formula; symmetry; method; remark; ω_max(Γ) [cm-1]
AgCu2Al; Ama2; PET-MAD-S 1.6 (machine-learned potential); without LO-TO splitting; 292